diamond cubic Si, substitutional Au paired with Cr in an interstitial position, lowest-energy configuration for each charge state by HSE06 => change in formation energy at a hydrostatic volume change of -1.5% (charge -1, Fermi level at the valence band top) 98 meV, change in formation energy at a hydrostatic volume change of +1.5% (charge -1, Fermi level at the valence band top) -97 meV, change in formation energy at -2% biaxial strain in the (001) plane in the most favourable orientation (charge -1, Fermi level at the valence band top) -28 meV, change in formation energy at +2% biaxial strain in the (001) plane in the most favourable orientation (charge -1, Fermi level at the valence band top) -443 meV, change in formation energy at -1% strain under uniaxial stress along [110] in the most favourable orientation (charge -1, Fermi level at the valence band top) -92 meV, change in formation energy at +1% strain under uniaxial stress along [110] in the most favourable orientation (charge -1, Fermi level at the valence band top) -106 meV
hydroxylated (0001) surface of hexagonal La₂O₃ with 10.0 OH groups per nm², reaction O-H* + O-Zr(NMe2)3* → (O)2Zr(NMe2)2* + HNMe2 (later ligand exchange; following O-H* + Zr(NMe2)4 → O-Zr(NMe2)3* + HNMe2; the grafted Zr is bonded to one O and two OH of the surface), surface cell area 1.20 nm² by HSE06-D3(BJ)//r²SCAN+rVV10 (remark: not checked against measurements) => reaction energy (to the separated products) 0.21 eV, reaction energy (to the adsorbed products, before desorption) -0.45 eV, desorption energy of the gaseous product 0.66 eV
NH₂/NH-terminated amorphous Si₃N₄ (4.3 NH₂/nm², 4.3 NH/nm²), band of the rock of NH2 bonded to Si (mixed with the motion of the slab's own bonds; Si-N stretch of NH2 bonded to Si; the lower in wavenumber of 2 such; 4 modes per cell) at the reacting site before the step N-H* + HfCl4 → N-HfCl3* + HCl, 1.2 nm² supercell by r²SCAN+rVV10 (remark: not checked against measurements; one small patch, and a learned potential made the glass) => infrared intensity (per cell, field normal to the surface) 20 km/mol
lattice diffusion of Cl in Rh by r²SCAN+rVV10 (remark: the same calculation in r2SCAN missed its lab check) => activation energy including any defect formation 2.97 eV
α-cristobalite SiO₂(101) slab terminated by 4.9 single Si–OH groups per nm² of surface, etch step (*O)SiCl3 + Cl2(g) → *OCl + SiCl4(g) (Cl2 breaking the last Si-O back bond; once the site has reacted with 2 HCl), 1.63 nm² supercell by r²SCAN+rVV10 => change in the cell's outward dipole (after the step, with any gaseous product gone, from the surface before the step) 0.18 e Å
monoclinic gallium oxide Ga₂O₃ (space group No. 12), cleavage along the (111) plane, β-Ga2O3 structure, b < c < a, β = 104°, cleaved between atomic layers 1.16 Å apart, both surfaces O-terminated by r²SCAN+rVV10 on r²SCAN geometries (remark: not checked against measurements) => rigid work of separation (both faces together, unrelaxed) 4.51 J/m², peak traction (in rigid separation, estimated at r2SCAN's peak opening) 35.0 GPa
hydroxyl-covered (0001) face of alpha-Al₂O₃ bearing 15.3 bridged OH groups per square nanometre, C atom (in a molecule with no bond to the surface; bonded to 3 H and N; one of 2 alike) of intact adsorbed SiMe3(NMe2), adsorption density 0.73 nm⁻² by PBEsol ΔSCF on r²SCAN+rVV10 geometries (remark: not checked against measurements) => core-level C 1s binding-energy shift (relative to C bonded to 3 H and N in gaseous SiMe3(NMe2)) -0.78 eV
amorphous Ga-Zn-O with Ga:Zn = 2:1, Ga atom (neighbours O at 1.80, 1.81 and 1.86 Å; H at 1.61 Å; nearest metal Ga at 3.04 Å; 1.61 Å from the defect) at an O vacancy holding one H (charge +1; as H on metal; the missing O was bonded to 3 Ga; nearest metals Ga at 1.7 Å, Ga at 2.1 Å, Ga at 3.0 Å, Ga at 3.0 Å and Zn at 3.1 Å) by r²SCAN ΔSCF (remark: not checked against measurements; a learned potential made the glass; without the cell's charged background, about 0.2 eV higher per unit of positive charge) => core-level Ga 2p binding-energy shift (relative to its element's mean in the defect-free film) 0.19 eV
adsorbed Fe5 cluster on otherwise adsorbate-free wurtzite ZnO(101̄0), before reaction with the surface by PBEsol (remark: the same calculation in r2SCAN+rVV10 missed its lab check) => energy of the heaped or upright form less the flat-lying form -0.17 eV
monoclinic tungsten oxide WO₃ (space group No. 14), Bi-on-W substitution by r²SCAN with HSE06 band edges (remark: spin-orbit coupling matters here, and is left out; the host's gap is unsure; the carriers probably lie mostly on the host's atoms; this method missed its lab check) => transition level above valence band (+3/-1) 0.97 eV, transition level below conduction band (+3/-1) 2.13 eV
SiHCl₃ adsorbed on Ge(100)-(2×1) with one OH and one H per dimer, all OH on the same side of the row, undissociated, 0.78 molecules/nm² by ωB97M-V//r²SCAN+rVV10 (remark: not checked against measurements; at best metastable, as a reacted form is lower in r2SCAN+rVV10) => adsorption energy (negative if bound) -0.64 eV
Si₀.₅Ge₀.₅(100) with OH bonded to each dimer's Si and H bonded to its Ge, alternating from side to side along the dimer row, those unreacted Ge-H bonds that were held in place (3 per cell) around the step O-H* + HfCl4 → O-HfCl3* + HCl, 1.2 nm² supercell by finite-field PBEsol (remark: not checked against measurements; one random arrangement of the alloy; each bond is taken as a local mode) => summed infrared intensity of their stretches (before the step, field normal to the surface) 86 km/mol
parallel bilayer of GeI2 midway between AbC AbC and AbC BcA stacking, stacking order: bottom → top, anions: uppercase by rev-vdW-DF2 in Quantum ESPRESSO on VASP's geometries (remark: not checked against measurements; sensitive to the choice of valence shells) => energy relative to AbC AbC stacking 18.60 meV per unit cell
Si-Si bond-breaking attack of OH⁻(aq) on the SiH(SiH₃)₂-SiH₃ cluster model of silicon, no further explicit solvent waters, etchant at 1 M, associative pathway by ωB97M-V/C-PCM//B3LYP-D4 (remark: this method missed its lab check; with so few waters the separated reactants lie too high, so the etchant seems too reactive) => Gibbs energy of the product complex relative to the separated reactants (25 °C) -99.5 kJ/mol
clean anatase-phase TiO₂ (101), band of the Mo-O stretch of O bonded to Mo and Ti (one mode per cell) at the reacting site before the step MoO2Cl* → MoO2* + Cl* (earlier: MoO2Cl2 dissociates at its bond to Cl), 1.2 nm² supercell by r²SCAN+rVV10 (remark: not checked against measurements) => infrared intensity (per cell, field normal to the surface) 43 km/mol
a bilayer of α-In2Se3-type Ga2Te3 (fourfold side up) on α-In2Se3-type Ga2Te3 (fourfold side down) in AbBcA BcAaB stacking, sites lettered from the bottom, anions in capitals by rev-vdW-DF2 (remark: not checked against measurements; rough, as the gap is nearly or fully closed; a layer's own planes slip at some shifts, so it may keep its form only by symmetry) => valence band maximum relative to the vacuum above -4.507 eV, conduction band minimum relative to the vacuum above -4.527 eV